First-principles data

With r2SCAN meta-GGA, we obtain for the (01-15) surface of Na6LaSb3 (space group R-3m) a surface energy of 0.42 J/m2.
With r2SCAN meta-GGA, we obtain for the (100) surface of Ge3N4 (space group P-43m) a surface energy of 1.47 J/m2.
With r2SCAN+rVV10, we obtain for a (001)-oriented tetragonal Hg$_{2}$GeTe$_{4}$ surface (space group I$\bar{4}$) (remark: may be polar) a surface energy of 0.56 J/m2.
With r2SCAN+rVV10, we obtain for a (110)-oriented alpha-sodium metavanadate surface a surface energy of 0.45 J/m2.